Simulation summary

Calculations on one He atom in sp²-bonded a-BN (single-cell bottleneck in a ring containing 7 boron and 7 nitrogen atoms, center-to-nearest-atom distance 2.01 Å in the pristine glass, closest approach 2.16 Å between He and N, evaluated at the transition state) with r2SCAN+rVV10 (remark: the glass is a bond-switching model) yield a Bader charge of He of -0.05 e, a largest displacement of an atom of the glass of 0.19 Å and a strain energy of the glass of 0.20 eV. With r2SCAN+rVV10 in VASP, we obtain for adsorbed SiHCl3 on the clean p(2×2)-reconstructed Si0.5Ge0.5(100) surface with buckled dimers (molecularly adsorbed at 0.82 per nm²) (remark: this method missed its lab check; one random arrangement of the alloy; at best metastable, as a reacted form is lower in r2SCAN+rVV10) an adsorption energy (negative if bound) of -0.47 eV. With dielectric-dependent range-separated hybrid r2SCAN, we obtain for Cu on Hf's site in free-standing monolayer 1T-HfS2 (remark: the defect holds the carrier little better than the perfect sheet does; an unsure charge correction; such values missed their lab check) a transition level above valence band (+2/+1) of 0.04 eV, a transition level below conduction band (+2/+1) of 3.02 eV and a transition level relative to the vacuum level (+2/+1) of -7.46 eV. With DFT (r2SCAN), we obtain for C54 TiSi2(001) with 8.3 H atoms per nm², deposited at random and annealed (mean of 2 samples, 157 Å² surface cell, with a the shortest axis and c the longest) (remark: not checked against measurements; the bare face reconstructs in this cell) a fraction of reflected electrons that keep their in-plane wavevector of 0.30 and a fraction of electrons reflected into another band of 0.54. With HSE06 band edges on the r2SCAN+rVV10 line-up, we obtain for a short-circuited RhAl/PbTiO3/RhAl (001) heterostructure with Rh-terminated RhAl and with PbTiO3 in the tetragonal P4mm phase (16 cation planes thick, ending in TiO2 below and PbO above, CsCl-type RhAl strained to fit the film, abrupt single-domain model, polarized toward the top interface) (remark: this method missed its lab check; the electrode is strained by up to 7.8%) an electron barrier (interface that the polarization points away from) of 1.45 eV, an electron barrier (interface that the polarization points toward) of 1.17 eV, a hole barrier (interface that the polarization points away from) of 1.48 eV and a hole barrier (interface that the polarization points toward) of 1.76 eV. With r2SCAN+rVV10, we obtain for the reaction Ru(chd)(CO)3 → Ru(chd)(CO)2* + CO (Ru(chd)(CO)3 = tricarbonyl(1,3-cyclohexadiene)ruthenium) on amorphous HfO2 with 6.7 OH per nm² (1.19 nm² cell) (remark: one patch of a glass that a learned potential made) a length of the new Ru-O bond in the product of 2.35 Å. Calculations on the band of the antisymmetric B-H stretch of BH2 bonded to two Ge (one mode per cell) at the reacting site after the step B2H6(g) → BH3* + BH3(g) (at the two atoms of one dimer (bare Ge and bare Ge)) on otherwise H-covered Si(001)-2×1, with its top layer of Ge (supercell cross-section 2.4 nm²) with DFT (PBEsol) (remark: not checked against measurements; the product may have lower forms) yield an infrared intensity (per cell, field normal to the surface) of 0.0 km/mol. With dielectric-dependent range-separated hybrid r2SCAN, we obtain for intralayer interstitial S in free-standing monolayer PtS2 (1T phase) (remark: the same atoms are lower as another defect; such values missed their lab check) a transition level above valence band (+2/+1) of -0.04 eV, a transition level below conduction band (+2/+1) of 3.20 eV, a transition level relative to the vacuum level (+2/+1) of -7.30 eV, a transition level above valence band (+1/0) of 1.08 eV, a transition level below conduction band (+1/0) of 2.08 eV and a transition level relative to the vacuum level (+1/0) of -6.18 eV. Calculations on an O atom (neighbours Ga at 1.81 Å (which has 3 O), In at 2.11 Å (5 O), In at 2.15 Å (6 O); 2.98 Å from the defect) at an O vacancy (charge +1; the missing O was bonded to 2 In and 2 Ga; nearest metals Ga at 1.8 Å, Ga at 2.2 Å, In at 2.5 Å, In at 2.6 Å and In at 3.6 Å) in amorphous indium-gallium oxide (3:1 In:Ga) with DFT (r2SCAN) (remark: a learned potential made the glass; it may ionize in a larger cell; this form is never the stable one in HSE06) yield a net s spin on the atom (in its PAW sphere) of 0.007 electrons and a net p spin on the atom (in its PAW sphere) of 0.040 electrons. With ωB97X-D3(BJ), we obtain for gaseous SbCl5 (name: antimony pentachloride) a zero-point energy of 0.185 eV, a lowest harmonic wavenumber of 64 cm-1 and a highest harmonic wavenumber of 423 cm-1. With r2SCAN+rVV10, we obtain for TiCl4 adsorbed on hydroxylated rutile SnO2(110), with 4.7 terminal OH and 4.7 bridging OH per nm² (molecularly adsorbed at 0.78 per nm²) a shortest bond from adsorbate Ti to surface O of 2.11 Å, a shortest hydrogen bond (O-H···Cl, from the surface's H to the acceptor) of 2.06 Å and a largest change in Ti-Cl bond length on adsorption of 0.321 Å. Calculations on the reaction (MeCp)* → cyclo[C(CH2)CHCHCHCH]* + H* on Ir(111) with r2SCAN+rVV10//rev-vdW-DF2 (remark: the same calculation in rev-vdW-DF2 missed its lab check) yield an activation barrier from the adsorbed reactant of 0.43 eV. With RPBE on rescaled PBEsol geometries, we obtain for the Ag impurity on the (111) surface of cubic nickel (Ni) [Fm-3m] (unreconstructed Ni(557), A steps ({100} microfacets), 12.0 Å wide terraces, 1 Ag atom per 7.3 Å of step edge, with respect to Ag replacing a first-layer Ni atom in the middle of the terrace) (remark: not checked against measurements) a site energy (in place of a step-edge Ni atom) of -0.37 eV, a site energy (in place of a top-layer Ni atom at the step's foot) of 0.25 eV, a site energy (attached to the step as an adatom, with the extra Ni atom at the bulk's energy) of -0.43 eV and a site energy (as an adatom on the terrace, with the extra Ni atom at the bulk's energy) of 0.00 eV. With r2SCAN-D4/SMD//B3LYP-D4, we obtain for the aqueous cleavage of the Zr-O bond of Zr(OH)3-OSi(OH)3 (a cluster model of a silicate of Zr) by water (hydrolysis in pure water, 3 additional explicit water molecules) (remark: this method missed its lab check; the change with temperature is unreliable; the metal has fewer neighbors than in many solids, so may react far more easily than its film; the metal may hold too few waters; ωB97M-V's barriers on metals are below measured ones; forms with a further bridge, which can be much lower, were left out) a log10 of the Eyring rate per bond in s⁻¹ (80 °C, in pure water) of 5.8 and a log10 of the Eyring rate per bond in s⁻¹ (160 °C, in pure water) of 6.9. With one-shot HSE06 on r2SCAN+rVV10 orbitals and geometries, we obtain for a substrate-free TiO2 film (tetragonal rutile, P42/mnm) with (100) orientation and 6 layers of cations (lattice relaxed parallel to the surface, original as-cut areas, both faces bare) (remark: not checked against measurements) a surface energy (mean of both faces) of 0.71 J/m². With r2SCAN+rVV10 with HSE06 band edges, we obtain for the Mg_W defect in 2H-tungsten(IV) selenide [P63/mmc] (μi = μi(pure element) for every species) (remark: not checked against measurements) a formation energy with Fermi level in mid gap of 2.01 eV and a most stable charge with Fermi level in mid gap of -1 e. Calculations on an unsupported GaN(100) film (NaCl structure, Fm-3m, 5 cation layers) (clean slab) with r2SCAN+rVV10 (remark: not checked against measurements) yield a mean bond length of N bound to 5 cations (at the surface) of 2.11 Å and a mean Bader charge of N bound to 5 cations (at the surface) of -1.65 e. Calculations on RhCp(CO)2 adsorbed on Rh(111) precovered with 12.7 H per nm² (cell cross-section 1.57 nm^2) with optB88-vdW//rev-vdW-DF2 (remark: the same calculation in rev-vdW-DF2 missed its lab check on clean surfaces) yield an adsorption energy (negative if bound) of -2.59 eV. Calculations on an O atom (bonded to 1 In, 1 Ga and 2 Zn; 3.61 Å from the defect) at interstitial H (charge -1; as H on metal; nearest metals Zn at 1.7 Å, In at 1.9 Å, Zn at 2.9 Å, In at 2.9 Å and In at 3.4 Å) in amorphous InGaZnO4 of low density (5.53 g/cm³) with HSE06 on r2SCAN geometries (remark: such values missed their lab check; a learned potential made the glass; usually not the lowest form at this charge) yield a quadrupole coupling C_Q of ¹⁷O of -3.81 MHz. Calculations on an adlayer of Me-amd on Al-terminated RuAl(100) (1.61 nm² cell, Me-amd: N,N'-dimethylacetamidinate) with rev-vdW-DF2 yield a work function (0.6 per nm²) of 2.89 eV, a mean Bader charge per adsorbate (0.6 per nm²) of -0.99 e, a work function (1.2 per nm²) of 2.56 eV, a mean Bader charge per adsorbate (1.2 per nm²) of -1.00 e, a work function (1.9 per nm²) of 2.26 eV and a mean Bader charge per adsorbate (1.9 per nm²) of -1.01 e. Calculations on the reaction CH2CHCH2* → CH2CCH2* + H* on Ru(0001) with r2SCAN+rVV10//rev-vdW-DF2 (remark: the same calculation in rev-vdW-DF2 missed its lab check) yield an activation barrier from the adsorbed reactant of 0.45 eV. Calculations on interstitial H near the interface of pseudomorphic Si0.5Ge0.5 on Si(001) (1.4 Å into Si, measured from interface 1, 2 Si bonds (q = +1), 1 Si bonds (q = -1)) with hybrid DFT (HSE06) (remark: one site in one model; shallow levels aren't counted) yield a stable charge with the Fermi level at the VBM of Si0.5Ge0.5 of 1 e and a stable charge with the Fermi level at the CBM of Si0.5Ge0.5 of -1 e. With r2SCAN+rVV10, we obtain for polar orthorhombic (Pca21) HfO2 with Ti on 6.25% of the cation sites ((111) film at +2% biaxial strain, one quasi-random Hf30Ti2O64 cell, uniform polarization reversal with oxygen crossing the cation planes, through Pbcm) a mean travel of the anions relative to the cations of 0.757 Å and an effective charge of an anion over its travel of -2.05 e. With transition-state theory on rev-vdW-DF2//r2SCAN+rVV10, we obtain for the reaction C6H9* + H2O → hexyne + OH* at a full inhibitor layer of 3-hexyne (bound by hexyne → C6H9* + ½ H2; 2.7 per nm²) on bare Cu(111) (1.48 nm² cell, gas at 10 Pa) (remark: r2SCAN+rVV10 missed its lab check on layers' densities and losses) a Arrhenius activation energy of desorption of the gaseous product (250 °C) of 1.28 eV and a log10 of the rate constant of desorption of the gaseous product in s⁻¹ (250 °C) of 7.2.